## orthorhombic La4 O4 Sb3 (space group Amm2, no. 38), 121Sb nuclear gamma resonance (NGR) spectrum
DFT (r2SCAN) results
mean isomer shift δ with respect to InSb: -0.64 mm/s

## C9H10ClN3O (space group P-1)
r²SCAN+rVV10 results
me* (12° from [110]): 2.5 m₀
me* (23° from [11̄0]): 5.1 m₀

## triclinic As1 Fe1 H1 Li1 O5 (space group P1̄, no. 2)
r²SCAN+U results
number of electrons in occupied 4p states per As atom: 1.2
mean energy of the filled arsenic 4p states measured from the valence band edge: -4.71 eV
number of electrons in occupied 2p states per O atom: 5.1
mean energy of the filled oxygen 2p states measured from the valence band edge: -2.58 eV

## orthorhombic La1 Mg5 Ni2 (space group Immm, no. 71)
DFT (r2SCAN) results
E_f: -0.12 eV per atom

## monoclinic strontium ferrate(IV) (space group C2/m, no. 12)
r²SCAN+U results
transport spin polarisation: 100 %

## triclinic K₄Mo₃O₇(O₂)₄·2H₂O (space group P1̄, no. 2)
r²SCAN + spin-orbit coupling results
hole-band spin splitting: 0.00 meV
VB spin-splitting coefficient α: 0.00 eV Å
conduction-band spin splitting: 0.00 meV
spin-splitting coefficient αCB: 0.00 eV Å

## orthorhombic Se5 V1 (space group Cmcm, no. 63)
r²SCAN+rVV10 results
logarithmic derivative of the magnetic moment with respect to volume: 0.56
bulk modulus −V(∂P/∂V): 25.8 GPa

## rhombohedral Cl6 Cs4 Sn1 (space group R3̄c, no. 167)
r²SCAN+rVV10 results
ΔE_hull: 10 meV per atom
E_coh per atom: 3.36 eV per atom
mass per unit volume: 3.56 g/cm^3
formation energy per atom including spin-orbit coupling: -2.047 eV per atom

## monoclinic Ca2 N4 Os1 (space group P2₁, no. 4)
DFT (r2SCAN) results
electron density-of-states effective mass: 1.0 m₀
effective conduction band density of states (300 K): 2.5e+19 cm^-3
energy offset of the second conduction band from the first: 0.74 eV
effective hole mass: 6.0 m₀
mdh*: 7.3 m₀
effective DOS Nv (T = 300 K): 5e+20 cm^-3

## La2Pd4ZnGa3 (space group P-4m2)
DFT (r2SCAN) results
reflectance dip wavelength: 420 nm
dip reflectivity R_dip: 37 %

## trigonal Ba1 Ca1 O6 Pu1 (space group P3̄1c, no. 163)
DFT (r2SCAN) results
calculated minimum direct band gap: 0.74 eV
calculated Eg (with SOC): 0.42 eV

## Zr2CoBi (space group P21/m)
DFT (r2SCAN) results
main component Vzz of the EFG tensor at Co: -4.92 ×10²¹ V/m²
quadrupole asymmetry parameter for cobalt: 0.11
magnitude of e²qQ/h at the Co site: 49.9 MHz
highest nuclear quadrupole resonance frequency of cobalt: 10.7 MHz
main component Vzz of the EFG tensor at Bi: 7.69 ×10²¹ V/m²
quadrupole asymmetry parameter for bismuth: 0.80

## Ni6Ga2N (space group P4/mmm)
DFT (r2SCAN) results
E_f: -0.20 eV per atom

## cubic H6 In1 K1 Rb2 (space group Fm3̄m, no. 225)
DFT (r2SCAN) results
closest In–H contact distance: 1.95 angstrom
closest K–H contact distance: 2.53 angstrom
closest Rb–H contact distance: 3.19 angstrom

## triclinic Co2 Hf1 Zr8 (space group P1̄, no. 2)
DFT (r2SCAN) results
magnitude of e²qQ/h at the Co site: 47.8 MHz
highest nuclear quadrupole resonance frequency of cobalt: 9.18 MHz

## monoclinic Cu4 Ga2 Hf3 (space group C2/m, no. 12)
DFT (r2SCAN) results
CIELAB lightness: 75
CIELAB red-green coordinate a*: 1
CIE b*: 7
metric chroma C*ab: 7

## monoclinic Bi2 Co1 (space group C2/m, no. 12)
r²SCAN+rVV10 results
DOS at the Fermi level (SOC included): 0.60 per eV per atom

## tetragonal F5 K1 Na1 Nb1 O1 (space group P4/nmm, no. 129)
DFT (r2SCAN) results
elastic stiffness constant C11: 51.3 GPa
elastic stiffness constant C12: 28.9 GPa
elastic stiffness constant C13: 21.2 GPa
elastic stiffness constant C33: 69.0 GPa
elastic stiffness constant C44: 6.8 GPa
elastic stiffness constant C66: 31.0 GPa

## monoclinic La2 Rh2 Si1 (space group C2/c, no. 15)
DFT (r2SCAN) results
mean Bader charge on lanthanum atoms: 1.34 e
mean Bader charge on rhodium atoms: -1.21 e
mean Bader charge on silicon atoms: -0.27 e

## monoclinic Cu2 Hf1 Te3 (space group P2₁/m, no. 11)
r²SCAN+rVV10 results
calculated direct band gap with SOC: 0.16 eV

## RbK(O2)3 (space group C2/m)
DFT (r2SCAN) results
volume per atom: 17.9 Å3/atom

## Ba(SCN)2 (space group C2/c)
DFT (r2SCAN) results
number of electrons in occupied 5p states per Ba atom: 6.0
mean energy of the filled barium 5p states measured from the valence band edge: -11.30 eV
number of electrons in occupied 2p states per C atom: 2.1
mean energy of the filled carbon 2p states measured from the valence band edge: -3.78 eV
number of electrons in occupied 2p states per N atom: 3.8
mean energy of the filled nitrogen 2p states measured from the valence band edge: -3.09 eV

## monoclinic F8 K1 Pu2 (space group C2/m, no. 12)
r²SCAN+U results
volume per atom: 15.1 Å3/atom

## triclinic NaBrO₂·3H₂O (space group P1̄, no. 2)
r²SCAN+rVV10 results
elastic stiffness constant C44: 12.2 GPa
elastic stiffness constant C55: 9.4 GPa
elastic stiffness constant C66: 11.4 GPa
elastic stiffness constant C14: -0.5 GPa
elastic stiffness constant C15: 2.6 GPa
elastic stiffness constant C16: 2.4 GPa